The (10$\bar{1}$0) surface of N1 Ti3 Zn1 (space group P6$_3$/mmc, hexagonal) (4.9 Å film) was studied in DFT-r2SCAN, where its work function φ equals 4.3 eV.

Within WC, the (100) surface of Ga3 Mg1 Pt1 (space group I4mm, tetragonal) (5.7 Å film) is found to have a work function φ of 4.0 eV.

Within DFT (LDA), the (110) surface of Bi1 Ir1 Sc1 (space group F$\bar{4}$3m, cubic) (4.5 Å film) is found to have a work function φ of 4.0 eV.

A (001) film of La3Ga2Ge4 (about 8 Å thick (on the ordered crystal's own axes), with Sn for the outermost Ga) was studied in optB88-vdW, where its work function φ equals 3.9 eV.

Within DFT-HSE06, the (10$\bar{1}$0) surface of Al1 Au2 Hf1 (space group P6$_3$/mmc, hexagonal) (3.8 Å film) is found to have a work function φ of 4.1 eV.

Within r²SCAN+D3(BJ), a sheet of Sc1 Se5 (space group Cmcm, orthorhombic) (1 layer) (remark: doubtful) is found to have a work function φ of 5.7 eV.

Within TM, the (110) surface of Cr1 Ti2 Zn1 (space group P4/mmm, tetragonal) (10.8 Å film) is found to have a work function φ of 4.5 eV.

Within HISS, the (110) surface of Rh1 Zn4 Zr5 (space group P4/mmm, tetragonal) (9.4 Å film) is found to have a work function φ of 4.2 eV.

A (001) film of Ag8 Ga1 Zn2 (about 12 Å thick (on the ordered crystal's own axes), with Au for the outermost Ag) was studied in DFT-PBEsol, where its work function φ equals 4.6 eV.

The (110) surface of zeta-Fe2N-type CV$_2$ (3.5 Å film) was studied in HSEsol, where its work function φ equals 3.5 eV.

The (10$\bar{1}$0) surface of Si1 Ti5 (space group R32, rhombohedral) (4.3 Å film) was studied in DFT-PBEsol, where its work function φ equals 3.9 eV.

Within DFT-r2SCAN, a (001) film of europium vanadate (EuVO$_4$) (about 11 Å thick, with S for the outermost O) is found to have a work function φ of 5.2 eV.

Within DFT (LDA), the (101) surface of Co5 Mn1 (space group P4/mmm, tetragonal) (7.1 Å film) (remark: doubtful) is found to have a work function φ of 4.6 eV.

Within DFT-PBEsol, the (001) surface of Ca2 Fe1 N2 (space group C2/m, monoclinic) (5.6 Å film) (remark: not the ground state) is found to have a work function φ of 1.8 eV.

The (11$\bar{2}$0) surface of Cu5 Ni1 Ru2 (space group P3m1, trigonal) (6.4 Å film) was studied in DFT-r2SCAN, where its work function φ equals 4.6 eV.

Within DFT-r2SCAN, the (11$\bar{2}$0) surface of Co2 La1 (space group P6/mmm, hexagonal) (7.8 Å film) (remark: doubtful) is found to have a work function φ of 3.0 eV.

The (11$\bar{2}$0) surface of As1 La1 Sb1 Y1 (space group R3m, rhombohedral) (10.8 Å film) was studied in AM05, where its work function φ equals 3.3 eV.

The (010) surface of Mg1 Pd4 Pt1 (space group Cmmm, orthorhombic) (11.6 Å film) was studied in DFT-HSE06, where its work function φ equals 4.9 eV.

Within DFT-HSE06, the (010) surface of Au1 Cu1 Ni3 Sn2 (space group Cm, monoclinic) (3.9 Å film) is found to have a work function φ of 4.5 eV.

Within r²SCAN+D3(BJ), the (001) surface of Pd1 Rh4 (space group Immm, orthorhombic) (6.7 Å film) is found to have a work function φ of 4.6 eV.

Within HSE12, a (101) film of Au2 In1 (about 9 Å thick, with Cu for the outermost In) (remark: doubtful: this k-mesh is coarse for a metal) is found to have a work function φ of 4.9 eV.

The (100) surface of Ni1 Sn4 (space group P4/nbm, tetragonal) (12.5 Å film) was studied in DFT-r2SCAN, where its work function φ equals 4.2 eV.

Within DFT-PBEsol, the (001) surface of C1 Te2 Y4 (space group C2/m, monoclinic) (14.6 Å film) is found to have a work function φ of 2.9 eV.

The (010) surface of Bi5 In1 Mg6 (space group P$\bar{1}$, triclinic) (19.6 Å film) was studied in DFT-PBEsol, where its work function φ equals 4.0 eV.

Within DFT-HSE06, the (100) surface of LaCu2P2 (space group P4/nmm) (8.4 Å film) is found to have a work function φ of 4.0 eV.

Within optB86b-vdW, the (100) surface of Pt1 Zn3 (space group Pmmn, orthorhombic) (8.7 Å film) is found to have a work function φ of 4.9 eV.

Within DFT-HSE06, the (11-20) surface of SrZn2 (space group P63/mmc) (8.7 Å film) is found to have a work function φ of 3.2 eV.

The (110) surface of NbRh2Al (space group P4/mmm) (8.1 Å film) was studied in TM, where its work function φ equals 4.6 eV.

The (010) surface of YbF3 (space group Pnma) (13.5 Å film) was studied in DFT-PBEsol, where its work function φ equals 8.3 eV.

Within DFT-HSE06, the (110) surface of Co1 Fe1 Ni4 (space group Pmm2, orthorhombic) (8.0 Å film) (remark: doubtful) is found to have a work function φ of 4.5 eV.

Within DFT (LDA), the (110) surface of Al1 Ti2 Zn1 (space group P4/mmm, tetragonal) (3.9 Å film) is found to have a work function φ of 3.5 eV.

Within DFT-r2SCAN, the (11$\bar{2}$0) surface of Ni3 Ru5 (space group P$\bar{6}$m2, hexagonal) (5.3 Å film) is found to have a work function φ of 4.4 eV.